At the GGA-PBE level, KMgSb [P4/nmm] (-3% biaxial strain in the (001) plane, other dimensions held) shows an average nearest-neighbor distance of 3.120 Å, a minimum distance from K to its nearest neighbors of 3.548 Å and a largest K–ligand distance in the first coordination shell of 3.779 Å.
At the DFT-LDA level, O$_{4}$TiZr [Pmmn] shows a volume per atom of 10.1 Å^3/atom.
At the rev-vdW-DF2 level, AlB$_{2}$N$_{3}$ [Cm] shows a volume per atom of 8.7 Å^3/atom.
At the PET-OMAD-S (machine-learned potential) level, As$_{4}$Ga$_{5}$InSb$_{2}$ [Pm] shows a lowest optical-branch frequency at the BZ center (negative for an imaginary mode) of 34.23 1/cm.
According to r²SCAN, NaCl-type lanthanum antimonide (remark: without LO-TO splitting) has a highest optical phonon frequency at Γ of 117 1/cm.
At the SevenNet-l3i5 (machine-learned potential) level, CuCoNi [I4mm] shows a volume per atom of 11.1 Å^3/atom.
At the GGA-PBE level, CdZnSn2O6 [R3] (-1.6% biaxial strain in the (0001) plane) shows an a-axis lattice constant of 5.390 Å, a c-axis length of 14.93 Å, a density ρ of 6.781 g/cm^3, an average nearest-neighbor distance of 2.075 Å, a minimum distance from Zn to its nearest neighbors of 2.065 Å and a largest Zn–ligand distance in the first coordination shell of 2.065 Å.
According to PBEsol0, YScTa2O8 [P2] (+2% uniaxial strain along [010]) has a computed direct gap E$_{g}$,dir of 6.479 eV.